DFT results

Formula & Case & Theory & Remark & Result \\
\hline
methylated a-SiO$_2$ slab modeling SiOCH, bearing 2.8 Si-CH$_3$ groups and 1.4 OH groups per nm² & H2 adsorbed on a full inhibitor layer of HCOOH (bound by HCOOH + OH* → CHO2* + H2O; 1.4 per nm²), surface cell area 1.45 nm², p = 10 Pa & transition-state theory on optB88-vdW//r2SCAN+rVV10 & r2SCAN+rVV10 missed its lab check on layers' densities and losses; one patch of a glass that a learned potential made; the slab may have a lower form & log10 of the equilibrium fractional coverage by the intact molecule, ignoring reactions (250 °C) -6.5 \\
a-Si$_3$N$_4$ surface bearing 4.3 NH$_2$ groups and 4.3 NH groups per nm² & tricarbonyl(trimethylenemethane)ruthenium adsorbed on a full inhibitor layer of butylamine (bound by BuNH2 → C4H11N*; 1.7 per nm²), less one molecule per cell,, surface cell area 1.16 nm², p = 10 Pa & transition-state theory on r2SCAN+rVV10 & not checked against measurements; one patch of a glass that a learned potential made; the slab has a lower form; with estimated vibrations & log10 of the equilibrium fractional coverage by the intact molecule, ignoring reactions (250 °C) -7.4 \\
clean ruthenium (0001) surface & (cyclopentadienyl)tris(dimethylamido)hafnium adsorbed on a full inhibitor layer of 1,3-dimethylimidazol-2-ylidene (bound by IMe → C5H7N2* + ½ H2; 3.8 per nm²), surface cell area 1.57 nm², p = 10 Pa & transition-state theory on optB88-vdW//r2SCAN+rVV10 & not checked against measurements; with estimated vibrations & log10 of the equilibrium fractional coverage by the intact molecule, ignoring reactions (250 °C) -7.9 \\
clean tungsten (110) surface & MoF6 adsorbed on a full inhibitor layer of aniline (bound by aniline → C6H6N* + ½ H2; 2.0 per nm²), surface cell area 1.48 nm², p = 10 Pa & transition-state theory on rev-vdW-DF2//r2SCAN+rVV10 & not checked against measurements; with estimated vibrations & log10 of the equilibrium fractional coverage by the intact molecule, ignoring reactions (400 °C) 0.0 \\